First-principles data

formula; space group; system; functional; remark; result; measured
ordered In₀.₅Ga₀.₅S; P-6m2, hexagonal; neutral Liᵢ defect, 32-atom host supercell, chemical potentials taken from the elemental phases; MACE-MPA-0+D3(BJ) (machine-learned potential); -; defect formation enthalpy ΔHf -1.68 eV; -
HfSnS₂Te₂; Pm, monoclinic; -; DFT-PBEsol; -; electronic density of states near the Fermi level (within about 0.2 eV) 0.278 states/eV per atom; -
Al2AsSb; R3m; neutral Al vacancy (next to 1 As and 3 Sb), 28-atom cell, from the pure elements; PET-OMat-S (machine-learned potential); -; defect formation enthalpy ΔHf 2.35 eV; -
MgCdSSe; P3m1, trigonal; (11-20) slab, 8.3 Å thick film; DFT-r2SCAN; -; ionization potential (IP) 6.32 eV; -
tetradymite (Bi₂Te₂S); R-3m, rhombohedral; atomically thin sheet, 1 monolayer; r²SCAN+D3(BJ); -; "mean NN distance 3.016 angstrom; distance between the outermost atomic planes 7.046 angstrom; a-axis length 4.244 angstrom"; -
L10 FePt; P4/mmm, tetragonal; -; DFT-PBEsol; -; "a-axis length 2.683 angstrom; c lattice constant 3.721 angstrom; density 15.56 g/cm3; mean NN distance 2.657 angstrom; separation of the closest pair of atoms 2.657 angstrom"; "a = 2.719, c = 3.722 Å (ordered FePt, small tetragonal cell); FePt (tetraferroplatinum, P4/mmm): density 15.07 g/cm³"
InGa₂Al₂Sb₅; R3m, rhombohedral; (11-20) slab, 4.4 Å thick film; DFT-PBEsol; -; E_vac − E_CBM 3.79 eV; -
FeNiB; Fmmm; -; DFT-PBEsol; -; average volume per atom 8.6 Å3/atom; -
K₂ZnS₂O₆; R-3m, rhombohedral; -; DFT-PBEsol; -; "density 3.398 g/cm3; mean NN distance 1.838 angstrom; a-axis length 5.308 angstrom; c lattice constant 18.24 angstrom; mean separation ⟨d⟩ between potassium and its 16 closest neighbors 3.077 angstrom"; -
CdHgSSe; R3m; -; Stillinger-Weber (force field); -; average volume per atom 26.4 Å3/atom; -
CsK3Ag2Bi2; Pm; -; SevenNet-0 (machine-learned potential); -; "S-wave velocity of the polycrystalline material 1.109 km/s; elastic-constant Debye temperature TD 108.7 K"; -
CoNi₂Si₆; Immm, orthorhombic; (100) slab, 3.8 Å thick film; DFT-r2SCAN; doubtful: it includes the strain energy of another functional's geometry; surface energy γ 1.61 J/m²; -
HfZrN2; C2/m; -; DFT-PBE; -; "a-axis length 12.25 angstrom; b-axis length 3.176 angstrom; c lattice constant 5.503 angstrom; density 10.34 g/cm3; mean NN distance 2.278 angstrom; ∠(a, c) of the conventional cell 116.7 degrees"; -
Sn₂Si₃C₄Ge; P3m1, trigonal; N_C defect (next to 3 Si and 1 Sn), 1 out of 16; DFT-PBEsol; doubtful: it includes the strain energy of another functional's geometry; substitutional energy -0.16 eV; -
InGa₂AlO₆; R3, rhombohedral; Sn_In defect, 1 out of 4; PBE+D3; -; "theoretical widest DOS gap near the Fermi level EF 2.341 eV; theoretical gap between the highest occupied and lowest unoccupied levels 0.000 eV"; -
MgSiO₃; C2/m, monoclinic; N_O defect (site 3 of 3), 1 out of 18; HSE06@PBE; -; "theoretical gap between the highest occupied and lowest unoccupied levels 2.676 eV; total spin moment per cell 1 Bohr magnetons; maximum atom-resolved spin moment 0.279 Bohr magnetons"; -